Computed values

compound, symmetry, case, functional, remark, result
SrPbTeO6, P312, "neutral O interstitial, 27-atom cell, from the pure elements", LDA, doubtful: it includes the strain energy of another functional's geometry, ΔEf 0.84 eV
Sr2CuFeO3S (100) surface, P4/nmm, 5.8 Å thick film, PBEsol, -, electronic density of states near the Fermi level (within about 0.2 eV) 0.302 states/eV per atom; DOS spin polarization near EF -15.87 %; maximum site-projected spin moment 3.413 Bohr magnetons
Cs2AuH5 (100) surface, I4mm, 9.3 Å thick film, HSE06, -, film thickness (nucleus to nucleus) 8.417 Å; separation of the closest pair of atoms 1.625 Å
KIrS2 (11-20) surface, R3m, 9.2 Å thick film, HISS+SOC, -, calculated electronic band gap 1.69 eV
Au3Ag7In2, P3m1, "Li substituting for Ag (site 1 of 7), 1 in 28", PBEsol, -, electronic density of states near the Fermi level (within about 0.4 eV) 0.318 states/eV per atom
CaCoTeO6, P312, -, PBEsol+DMFT, -, largest screened d-shell local moment in the paramagnetic phase 1.002 Bohr magnetons; max. instantaneous d moment 1.542 Bohr magnetons
Mg2CdZn2Se5, Imm2, "antimony at the selenium position (SbSe) (next to 3 Mg and 1 Zn), with 2.86% antimony", RS-DDH, doubtful, calculated maximum bandgap in the neighbourhood of the Fermi energy 1.486 eV
LaIrSb, P31m, "neutral iridium monovacancy (VIr) (next to 6 La and 3 Sb), supercell size: 27 atoms, reference: pure elements", r²SCAN, -, ΔEf 0.38 eV